Calculated properties

| Compound | Symmetry | Functional | Remark | Result |
|---|---|---|---|---|
| hexagonal U2OsAl3 | P63/mmc, hexagonal | PBEsol | doubtful: the cell is unstable against strain in DFT | C11 48.16 GPa; C12 231.2 GPa; C13 91.17 GPa; C33 223.1 GPa; C44 51.31 GPa |
| tetragonal LaRhGa4Ge2 | P4/mmm, tetragonal | r2SCAN | - | C11 127.7 GPa; C12 76.84 GPa; C13 74.43 GPa; C33 134.0 GPa; C44 36.69 GPa |
| Ir3RhIn4 | I4/mmm | PBEsol | doubtful: the cell is unstable against strain in DFT | C11 300.8 GPa; C12 108.8 GPa; C13 171.7 GPa; C33 239.1 GPa; C44 91.50 GPa |
| tetragonal CsCuBr3 (cesium copper tribromide) | I4/mmm, tetragonal | PBEsol | - | C11 38.00 GPa; C12 13.22 GPa; C13 6.94 GPa; C33 27.50 GPa; C44 9.84 GPa |
| Mg2NiCu | Fm-3m | EAM (force field) | - | C11 74.61 GPa; C12 82.80 GPa; C44 50.45 GPa |
| hexagonal LuCuIn | P-62m, hexagonal | PBEsol | doubtful: the cell is unstable against strain in DFT | C11 144.6 GPa; C12 36.34 GPa; C13 99.84 GPa; C33 63.52 GPa; C44 74.41 GPa |
| rhombohedral Ti4C3Bi | R-3m, rhombohedral | PBEsol | doubtful: the cell is unstable against strain in DFT | C11 335.4 GPa; C12 124.7 GPa; C13 79.47 GPa; C33 222.9 GPa; C44 -75.69 GPa |
| tetragonal Ag2LiPO4 | I-4, tetragonal | PBEsol | doubtful: the cell is unstable against strain in DFT | C11 100.3 GPa; C12 105.2 GPa; C13 68.82 GPa; C33 88.18 GPa; C44 -1.00 GPa |